Simulation summary

crystal & symmetry & theory & result \\
\hline
triclinic SrCl4 & P-1 & HLE16 & one-third of the trace of the high-frequency dielectric tensor 2.907; polarization-averaged long-wavelength refractive index 1.705 \\
hexagonal BaCdCu & P-6m2 & LDA & mean atomic volume 26.4 A^3/atom \\